Computed values

When a (112)-oriented surface of tetragonal MnGa3 (space group P4_2/mnm, tetragonal) is calculated with r2SCAN, the workfunction is 4.30 eV.
When a (118)-oriented surface of tetragonal Mg3Pt17Ga4 (space group I4/mmm, tetragonal) is calculated with r2SCAN, the workfunction is 4.86 eV.
When a (101)-oriented surface of tetragonal CaCu9In2 (space group P4/mbm, tetragonal) is calculated with r2SCAN, the workfunction is 4.13 eV.
We ran r2SCAN+rVV10 on a (0001)-oriented surface of trigonal Na3Hf3W8N16 (space group P-3m1, trigonal) and found that its workfunction is 2.06 eV.
When a (114)-oriented surface of orthorhombic Ni4GeP (space group Pnma, orthorhombic) (no spin) is calculated with r2SCAN, the workfunction is 4.90 eV.
We ran r2SCAN on the (0001) surface of ZnGe2Te (space group P-3m1) and found that its workfunction is 5.77 eV.
When a (100)-oriented surface of orthorhombic Lu2InSi2 (space group Pbam, orthorhombic) is calculated with r2SCAN, the workfunction is 3.10 eV.
When a (001)-oriented surface of orthorhombic Fe5Al6 (space group Immm, orthorhombic) is calculated with r2SCAN, the workfunction is 4.41 eV.
We ran r2SCAN on a (013)-oriented surface of orthorhombic TiCuGe (space group Pnma, orthorhombic) and found that its workfunction is 4.34 eV.
We ran r2SCAN on the (0001) surface of Zr6Pb3C4 (space group P-6m2) and found that its workfunction is 3.37 eV.
We ran r2SCAN+rVV10 on a (201)-oriented surface of tetragonal La2InGe2 (space group P4/mbm, tetragonal) and found that its workfunction is 3.42 eV.
When a (0001)-oriented surface of hexagonal Pr3Sm2Ge3 (space group P6_3/mcm, hexagonal) is calculated with r2SCAN, the workfunction is 2.39 eV.
When a (0001)-oriented surface of rhombohedral Hf3Bi2N2 (space group R-3m, rhombohedral) is calculated with r2SCAN, the workfunction is 3.78 eV.
When the (001) surface of AcInGe (space group Cmcm) is calculated with r2SCAN, the workfunction is 2.78 eV.
We ran r2SCAN on a (211)-oriented surface of Cr3Si-type V3Ni and found that its workfunction is 4.01 eV.
We ran r2SCAN on a (110)-oriented surface of cubic ScFeRh2 (space group Fm-3m, cubic) and found that its workfunction is 4.19 eV.
We ran r2SCAN on a (010)-oriented surface of orthorhombic Hf3Au4Sn4 (space group Pmn2_1, orthorhombic) and found that its workfunction is 3.79 eV.
When a (100)-oriented surface of tetragonal Pa3Ge (space group I-42m, tetragonal) is calculated with r2SCAN, the workfunction is 3.20 eV.
We ran r2SCAN+rVV10 on a (110)-oriented surface of orthorhombic K2PdSb2 (space group Cmcm, orthorhombic) and found that its workfunction is 1.51 eV.
We ran r2SCAN on a (10-10)-oriented surface of hexagonal AlZr4N3 (space group P6_3/mmc, hexagonal) and found that its workfunction is 3.08 eV.
We ran r2SCAN on the (105) surface of HfTi2N2 (space group Immm) and found that its workfunction is 3.12 eV.
We ran r2SCAN on a (100)-oriented surface of tetragonal Ti3NbTc4 (space group I4/mmm, tetragonal) and found that its workfunction is 4.48 eV.
When a (10-12)-oriented surface of hexagonal AlTi6O3 (space group P6_3/mmc, hexagonal) is calculated with r2SCAN, the workfunction is 3.68 eV.
We ran r2SCAN on the (100) surface of Zr3Sb (space group I-4) and found that its workfunction is 3.51 eV.